Calculated properties

At the N12 level, ZnInGaSe4 [#82] shows a calculated band gap of 1.08 eV.
According to DFT (r2SCAN), B3PAsSb [Imm2] has an electron effective mass of 0.33 m_e.
According to SevenNet-0 (machine-learned potential), rock-salt HgSe [Fm-3m] has a highest zone-centre vibration of the computed cell of 148.1 cm⁻¹.
At the DFT-PBEsol level, Cu3In3SeS5 [#157] shows a density of states within about 0.4 eV of the Fermi level of 0.147 states/eV per atom, a shear modulus (Hill average) of 20.35 GPa, a Young's modulus (Hill average) of 55.65 GPa, an elastic constant C11 of 99.40 GPa, an elastic constant C12 of 59.14 GPa and an elastic constant C13 of 45.53 GPa.
At the DFT-PBEsol level, Mn3Si [P63/mmc] (remark: not the ground state) shows a density of states within about 0.2 eV of the Fermi level of 1.391 states/eV per atom, a spin polarisation near the Fermi level of 44.41 %, a shear modulus (Hill average) of 63.53 GPa, a Young's modulus (Hill average) of 172.1 GPa, an elastic constant C11 of 272.5 GPa and an elastic constant C12 of 172.0 GPa.
According to SCAN, Hf2NiAl3 [R-3m] has a density of states within about 0.2 eV of the Fermi level of 0.786 states/eV per atom.
According to DFT (r2SCAN), In3Au4Zn [#123] has a density of 12.98 g/cm³, a mean distance to the nearest neighbour of 2.894 Å, a lattice constant a of 3.204 Å, a lattice constant c of 14.93 Å and a mean distance from the In site to its first shell of neighbours of 3.134 Å.
According to DFT (r2SCAN), BeHgMg2S4 [#160] has a static dielectric constant of 10.0.
According to WC, RbGaGe [#194] (on the lattice of KGaGe) (remark: doubtful: the gap is so narrow that the bands may be crossed or inverted) has a calculated band gap of 0.12 eV.
At the PET-MAD-S 1.6 (machine-learned potential) level, Au3In [#59] (-3% uniaxial strain along [001], other dimensions held) (remark: without LO-TO splitting) shows a highest zone-center phonon of 149 cm-1.
According to DFT-PBEsol, V2Mn3Al [Cmmm] (+1.6% uniaxial strain along [100]) (remark: doubtful) has a volume of 11.8 Å³/atom.
At the BEEF-vdW level, MgHgZn2Te4 [#8] shows a formation energy of -0.45 eV/atom.